DFT results

formula; space group; theory; remark; net moment [μB/atom]
Mg2O3V; P-3m1, no. 164; r²SCANh; -; 0.00
RuSF2; P21/c; r²SCAN+rVV10; the magnetic order is undecided; 0.03
Cu2O5PtRu; P2/m, no. 10; r²SCAN; the magnetic order is undecided; 0.04
rock-salt InSb; Fm-3m; r²SCAN+rVV10; -; 0.00